Calculated properties

Crystal	Case	Functional	Remark	⟨d⟩ of the stretching bonds [Å]
α-cristobalite SiO2(101) with a single-silanol density of 4.9 nm⁻²	band of the Si-O stretch of O bonded to Hf and Si (mixed with the Hf-O stretch of O bonded to Hf and Si; one mode per cell) at the reacting site after the step O-HfCl3* + H2Se → O-HfCl2(SeH)* + HCl (earlier: HfCl4 binds at O-H and loses Cl as HCl), 1.6 nm² per periodic cell	DFT (PBEsol)	the product may have lower forms	1.627